First-principles data

perovskite SrZrO3 with 1 Zr replaced by Y and 1 O by F in a supercell of 8 formula units, lowest arrangement found, stress-free, space group P1 by r2SCAN+rVV10 (remark: not checked against measurements) → average bond length dav of Sr 2.652 Å, minimum Sr bond distance d_min 2.462 Å, effective CN of Sr atoms 7.4, Δr_max(Sr) from the ideal site 0.24 Å, average bond length dav of Zr 2.099 Å, minimum Zr bond distance d_min 1.957 Å
perovskite SrZrO3 with 1 Zr replaced by Mg and 2 Sr by La in a supercell of 8 formula units, lowest arrangement found, stress-free, space group P1 by r2SCAN+rVV10 (remark: not checked against measurements) → average bond length dav of Sr 2.657 Å, minimum Sr bond distance d_min 2.467 Å, effective CN of Sr atoms 7.5, Δr_max(Sr) from the ideal site 0.30 Å, average bond length dav of La 2.554 Å, minimum La bond distance d_min 2.371 Å